Calculated properties

Calculations on interstitial platinum (Pt_{i}) diffusion in zincite (ZnO) (path: the lowest for long-range travel within one plane, charge +1) with PBEsol (remark: not checked against measurements) yield an E_m of 0.63 eV.
Calculations on interstitial copper (Cu_{i}) diffusion in cubic RuSi (Pm-3m, #221) with r2SCAN (remark: not checked against measurements) yield a migration energy for three-dimensional diffusion of 0.49 eV and a dissolution energy of Cu at the rate-limiting saddle point (reference: bulk copper) of 6.91 eV.
Calculations on platinum diffusing by the vacancy mechanism in cubic ZrC (Fm-3m, #225) (replacing carbon, with a carbon-site vacancy as its partner) with RPBE on r²SCAN geometries (remark: not checked against measurements; activation energies built on it missed their lab check) yield a migration energy for three-dimensional diffusion of 3.15 eV and an E_saddle,max (solute hops) − E_min (solute–vacancy pair) of 1.70 eV.
With r2SCAN, we obtain for cadmium diffusing by the vacancy mechanism in hexagonal VN (P-6m2, #187) (replacing nitrogen, with a nitrogen-site vacancy as its partner) (remark: not checked against measurements; a structure wasn't relaxed in its final electronic state; an upper bound; activation energies built on it missed their lab check) an in-plane migration barrier, (001) plane of 3.69 eV, an upper bound on the migration barrier for three-dimensional diffusion of 4.00 eV and an E_saddle,max (solute hops) − E_min (solute–vacancy pair) of 1.64 eV.